Computed values

1. 2D NbOI2 (monolayer, NbOI2 prototype), -2% uniaxial strain along the halogen-bridged direction with the perpendicular axis clamped, polar-start relaxation: DFT-r2SCAN (remark: the same calculation in r2SCAN+rVV10 missed its lab check) polar displacement of the metals along the metal-oxygen chain axis 0.134 Å